Calculated properties

* zinc blende BN, Ar hopping between interstitial positions, path: the lowest for long-range travel, charge 0: HSE06 hybrid DFT (remark: a rival form or path lies close; not checked against measurements) ΔV_m (> 0 if the migration barrier rises under compression) 0.8 Å^3, strain derivative of the migration barrier for biaxial strain in the (001) plane (tensile positive), minimum over orientations -158 meV/%, dE_m/dε for in-plane biaxial strain, (001) plane (ε > 0 in tension, max. over orientations) 31 meV/%, lowest (signed) strain coefficient of the migration energy among orientations, under uniaxial tension along [110] -197 meV/%, maximum strain derivative of the migration barrier over orientations, uniaxial stress along [110] (tensile strain positive) 228 meV/%
* zinc-blende InP [F-43m], S migration by the interstitial mechanism, path: the lowest for long-range travel, charge 0: r2SCAN meta-GGA (remark: this method missed its lab check) ΔV_m (> 0 if the migration barrier rises under compression) 2.6 Å^3, strain derivative of the migration barrier for biaxial strain in the (001) plane (tensile positive), minimum over orientations -37 meV/%, dE_m/dε for in-plane biaxial strain, (001) plane (ε > 0 in tension, max. over orientations) 43 meV/%, lowest (signed) strain coefficient of the migration energy among orientations, under uniaxial tension along [110] -18 meV/%, maximum strain derivative of the migration barrier over orientations, uniaxial stress along [110] (tensile strain positive) 54 meV/%
* wurtzite BeO [P63mc, #186], Ga hopping between interstitial positions, path: the lowest for long-range travel within one plane, charge +1: HSE06 hybrid DFT (remark: a rival form or path lies close; not checked against measurements) ΔV_m (> 0 if the migration barrier rises under compression) 3.0 Å^3, rate of change of the diffusion barrier with equibiaxial tensile strain in the (001) plane 74 meV/%, lowest (signed) strain coefficient of the migration energy among orientations, under uniaxial tension along [100] 2 meV/%, maximum strain derivative of the migration barrier over orientations, uniaxial stress along [100] (tensile strain positive) 64 meV/%
* magnesium oxide MgO, diffusion of the Li_Mg-V_Mg complex, path: the lowest for long-range travel, charge -3: r2SCAN meta-GGA (remark: the pair may not be bound; a rival form or path lies close; not checked against measurements) ΔV_m (> 0 if the migration barrier rises under compression) 5.7 Å^3, strain derivative of the migration barrier for biaxial strain in the (001) plane (tensile positive), minimum over orientations -97 meV/%, dE_m/dε for in-plane biaxial strain, (001) plane (ε > 0 in tension, max. over orientations) -73 meV/%, lowest (signed) strain coefficient of the migration energy among orientations, under uniaxial tension along [110] -116 meV/%, maximum strain derivative of the migration barrier over orientations, uniaxial stress along [110] (tensile strain positive) 24 meV/%
* rutile GeO2, Co hopping between interstitial positions, path: the lowest for long-range travel along one line, charge +3: DFT (PBEsol) (remark: a change of spin could lower the barrier; a rival form or path lies close; not checked against measurements) ΔV_m (> 0 if the migration barrier rises under compression) -1.3 Å^3, rate of change of the diffusion barrier with equibiaxial tensile strain in the (001) plane 324 meV/%, lowest (signed) strain coefficient of the migration energy among orientations, under uniaxial tension along [100] 73 meV/%, maximum strain derivative of the migration barrier over orientations, uniaxial stress along [100] (tensile strain positive) 87 meV/%
* ZrSiO4 [I41/amd], C migration by the interstitial mechanism, path: the lowest for long-range travel along one line, charge -2: r2SCAN meta-GGA (remark: a rival form or path lies close; not checked against measurements) ΔV_m (> 0 if the migration barrier rises under compression) -8.7 Å^3, rate of change of the diffusion barrier with equibiaxial tensile strain in the (001) plane 268 meV/%, lowest (signed) strain coefficient of the migration energy among orientations, under uniaxial tension along [100] 65 meV/%, maximum strain derivative of the migration barrier over orientations, uniaxial stress along [100] (tensile strain positive) 191 meV/%
* rhombohedral LaAlO3 [R-3c], Ru migration by the interstitial mechanism, path: the lowest for long-range travel, charge +1: r2SCAN meta-GGA (remark: rough, as the host's stress is far from linear; a rival form or path lies close; an unconfirmed saddle; depends on the cell's size; not checked against measurements) ΔV_m (> 0 if the migration barrier rises under compression) 4.8 Å^3
* Ta [Im-3m], Pd migration by the vacancy mechanism, path: the lowest for long-range travel, on Ta's site, paired with a vacancy of Ta: r2SCAN meta-GGA (remark: the same calculation in PBEsol missed its lab check) ΔV_m (> 0 if the migration barrier rises under compression) 1.8 Å^3, strain derivative of the migration barrier for biaxial strain in the (110) plane (tensile positive), minimum over orientations -33 meV/%, dE_m/dε for in-plane biaxial strain, (110) plane (ε > 0 in tension, max. over orientations) -11 meV/%, strain derivative of the migration barrier for uniaxial stress along [100] (tensile strain positive) -6 meV/%